Simulation summary

Crystal; Symmetry; Method; Result
CsAuAmSe3; Cmcm; r2SCAN+rVV10; "band center ε_5f − E_F of occupied Am states -1.06 eV; number of electrons in occupied 4p states per Se atom 4.5; band center ε_4p − E_F of occupied Se states -2.39 eV"
La6As5Se; C2/m; r2SCAN+rVV10; "band center ε_4p − E_F of occupied As states -2.27 eV; number of electrons in occupied 4p states per Se atom 4.5; band center ε_4p − E_F of occupied Se states -3.91 eV"
ScGe3Te6; P21/m; r2SCAN+rVV10; "band center ε_5s − E_F of occupied Te states -11.28 eV; number of electrons in occupied 5p states per Te atom 4.2; band center ε_5p − E_F of occupied Te states -2.85 eV"
Ag2 In1 Se4 Sr1; I-42m; r2SCAN+rVV10; band center ε_4p − E_F of occupied Se states -2.71 eV
As1 Eu3 Se2; Immm; r2SCAN+rVV10; "band center ε_4p − E_F of occupied As states -1.40 eV; number of electrons in occupied 4p states per Se atom 4.6; band center ε_4p − E_F of occupied Se states -3.04 eV"
As2 La6 Sb3 Se1; C2/m; r2SCAN+rVV10; "band center ε_5p − E_F of occupied Sb states -2.05 eV; number of electrons in occupied 4s states per As atom 1.5; band center ε_4s − E_F of occupied As states -10.34 eV; number of electrons in occupied 4p states per As atom 3.8; band center ε_4p − E_F of occupied As states -2.36 eV; number of electrons in occupied 4p states per Se atom 4.6"
As1 Ge1 Te2 Th4; P2/m; r2SCAN+rVV10; "band center ε_4p − E_F of occupied Ge states -2.30 eV; number of electrons in occupied 4s states per As atom 1.4; band center ε_4s − E_F of occupied As states -11.26 eV; number of electrons in occupied 4p states per As atom 3.5; band center ε_4p − E_F of occupied As states -3.50 eV; number of electrons in occupied 5s states per Te atom 1.6"
Ce3 Cs2 S6; C2/m; r2SCAN+rVV10; band center ε_3p − E_F of occupied S states -2.48 eV
Hf4C2AsTe; P-6m2; r²SCAN; "band center ε_4p − E_F of occupied As states -3.00 eV; number of electrons in occupied 5s states per Te atom 1.6; band center ε_5s − E_F of occupied Te states -12.62 eV; number of electrons in occupied 5p states per Te atom 4.3; band center ε_5p − E_F of occupied Te states -4.29 eV"
Ba4 S10 U3; I4/mmm; r2SCAN+rVV10; band center ε_3p − E_F of occupied S states -3.54 eV
As3 La6 P2 Sb1; C2/m; r2SCAN+rVV10; "band center ε_5p − E_F of occupied Sb states -1.48 eV; number of electrons in occupied 4s states per As atom 1.6; band center ε_4s − E_F of occupied As states -9.62 eV; number of electrons in occupied 4p states per As atom 3.9; band center ε_4p − E_F of occupied As states -1.63 eV; number of electrons in occupied 3p states per P atom 4.0"
RhGe2Te2Se2; C2/m; r2SCAN+rVV10; "band center ε_5s − E_F of occupied Te states -11.23 eV; number of electrons in occupied 5p states per Te atom 4.0; band center ε_5p − E_F of occupied Te states -2.94 eV; number of electrons in occupied 4p states per Se atom 4.3; band center ε_4p − E_F of occupied Se states -2.71 eV"